DFT results

- Si6 Ta1 V1 W1 (010) surface (space group Fmm2), slab thickness = 4.0 Å: r2SCAN surface energy per unit area 2.3 J/m²
- TiCl3, sheet: PBEsol+SOC net magnetization 0.2 μB per atom
- C1 Si2 (space group I4_1/amd), Ge_C, 1 of 10 replaced: r2SCAN lattice parameter a 3.374 angstrom, cell parameter along the c axis 14.52 angstrom, average distance from the impurity site to the 4 nearest atoms 2.315 angstrom, relative variation of the volume per atom 5.209 %
- F2 O6 P2 Te1 (space group P-3): mTASK (remark: doubtful) CBM effective mass 1.73 mₑ
- C2 La2 O1 (space group C2/c): PBEsol enthalpy of formation -1.2 eV atom⁻¹
- Mg2 Pd3 Zr3 (space group P6_3/mcm), neutral Zr_Mg, pure-element reservoirs, 32-atom supercell: MACE-MPA-0 (machine-learned potential) ΔEf 0.5 eV
- Cu3 Pd2 Y2 (100) surface (space group C2/m), slab thickness = 8.9 Å: SG4 D(E) averaged from about 0.2 eV below to about 0.2 eV above EF 0.544 states/eV per atom
- Cs1 H5 K1 N1 (space group Cm): PBEsol Debye temperature from elastic constants 164.7 K
- Br4 Cl2 Rb3 Tl3 (space group Cm): PBEsol enthalpy of formation -1.4 eV atom⁻¹
- Au1 In1 La3 Mg2 Pt2 (space group Amm2): HSE06 (remark: doubtful: it includes the strain energy of another functional's geometry) enthalpy of formation -0.9 eV atom⁻¹
- Cd2Hg8S5Se5 (space group Cm): SevenNet-l3i5 (machine-learned potential) enthalpy of formation -0.3 eV atom⁻¹
- Au1 Pt6 W1 (space group P4/mmm), Cu_Au, 1 of 4 replaced: HSE06 D(E) averaged from about 0.4 eV below to about 0.4 eV above EF 0.499 states/eV per atom
- B7 Mg1 (space group Imma), Sn_B (site 5 of 5), 1 of 56 replaced: BEEF-vdW (remark: doubtful: it includes the strain energy of another functional's geometry) substitution energy 6.7 eV
- Co1 Ir1 Sc2 (110) surface (space group Fm-3m), slab thickness = 11.1 Å: PBEsol spin polarisation near the Fermi level -0.73 %, maximum local spin moment 0.382 μ_B
- KCNS (space group Pbcm), (010) surface, 16.4 Å film: r2SCAN average nearest-neighbor distance 1.720 angstrom, film thickness t from the outermost nuclear positions 15.43 angstrom, shortest nearest-neighbor distance 1.180 angstrom
- Ag1 Cl6 Cs1 Sn1 (11-20) surface (space group P312), slab thickness = 10.2 Å: HSEsol VBM depth below vacuum 7.3 eV